trigonal AgCl₆Rb₂Rh (space group P3̄m1), (112̄0) surface, 10.4 Å film by PBEsol (remark: doubtful: this method may have relaxed the cell to another structure than the given one) → CBM depth below vacuum 4.16 eV
AgCuAl2Te4 (space group I-42m) by evGW0@r2SCAN → calculated band gap Eg 1.46 eV
monoclinic Ge₂LuO₇Y (space group C2) by PBEsol → mean electronic dielectric constant ε∞ 3.580, isotropically averaged refractive index n(λ → ∞) 1.892
Cs2SbOF5 (space group I4mm), Rb substituting for Cs, 1 in 8 by OFR2 (remark: doubtful: it includes the strain energy of another functional's geometry) → substitutional energy 0.17 eV
cubic Cs₂I₆Po (space group Fm3̄m) by r2SCAN+rVV10 → calculated band gap Eg 1.68 eV
half-Heusler lithium magnesium nitride by HSE06 → E_form -0.67 eV atom⁻¹
monoclinic BiIn₆S₁₂Sb (space group Pm) by r²SCAN → average distance from Bi to its 7 nearest neighbors 2.911 angstrom, average distance from Sb to its 7 nearest neighbors 2.888 angstrom
Nb4W5 (space group I4/mmm), (100) surface, 4.8 Å film by r²SCAN → mean NN distance 2.649 angstrom, film thickness t from the outermost nuclear positions 2.859 angstrom, separation of the closest pair of atoms 2.588 angstrom
Bi2Sb4S2Te7 (space group P3m1), neutral Te vacancy (site 3 of 7), 45-atom cell, from the pure elements by MACE-MPA-0+D3(BJ) (machine-learned potential) → formation enthalpy 1.30 eV
β1-AlCu₃ by HSE12s → DOS near EF (about ±0.4 eV) 0.224 states/eV per atom
tetragonal AlInP₂ (space group I4̄2d) by HSE06 → V/N 22.8 Å³ per atom
VMo4 (space group C2/m), (001) surface, 5.3 Å film by PBEsol → DOS near EF (about ±0.2 eV) 0.996 states/eV per atom